Computed values

1. Na adatom on a free-standing 1H-WSe₂ monolayer with two neighbouring V_Se2 column vacancies, top and bottom Se missing in each, where the atom settles on the sheet: r2SCAN+rVV10 d_min(Na–Se) 3.22 Å